Computed values

a mean-field microkinetic model on r2SCAN+rVV10//rev-vdW-DF2 (worse than guessing on published processes) run on Mo(CO)6/(CH3)2NNH2 thermal ALD process for Mo on Mo(110), doses: 10 Pa for 2 s then 100 Pa for 10 s, with 5 s purges (remark: this model missed its lab check; the model has no sink for the precursor's carbon, so any that stays limits growth; saturation is unsure, as dense layers rebuild the surface; unlimited, CVD-like growth from an endless supply of gas, with solid C favoured; the precursor alone deposits more if its residues can form a compound) finished: net Mo loading per cycle at T = 400 °C = 1300 atoms/nm²